Computed values

crystal	method	remark	result
bcc Mo(110) on monoclinic SrGa$_{4}$O$_{7}$(001)	r²SCAN+rVV10 with HSE06 band edges	this method failed a lab check: a barrier's change between two metals on one substrate	φ$_{Bn}$ 0.676 eV; φ$_{Bp}$ 3.70 eV
Au(111) bonded to BiOCl(001)	r²SCAN+rVV10	-	interface spacing 3.10 Å